DFT results

According to PBEsol on HSE06 geometries, Ti on Mg's site next to a vacancy of Mg in MgO in Fm-3m (charge +2, spin 1, about C2v symmetry) (remark: HSE06, which gave the structure, may spread the hole too far) has a net spin on all the Mg atoms of -0.02 electrons, a net spin on all the O atoms of 2.03 electrons and a net spin on all the Ti atoms of 0.00 electrons.